First-principles data

We ran r²SCAN+rVV10 on CsRbH2 (space group Fm-3m) and found that its acceptor ionisation energy in the hydrogen-like model is 83.45 meV, its effective Bohr radius of a hydrogenic acceptor is 7.7 Å, its hydrogenic donor binding energy is 62.74 meV, its donor Bohr radius is 10.2 Å and its static dielectric constant for point-charge screening is 11.2.
We ran r²SCAN on NaLiBa2H6 (space group Fm-3m) and found that its acceptor ionisation energy in the hydrogen-like model is 29.82 meV, its effective Bohr radius of a hydrogenic acceptor is 13.1 Å, its hydrogenic donor binding energy is 22.01 meV, its donor Bohr radius is 17.8 Å and its static dielectric constant for point-charge screening is 18.3.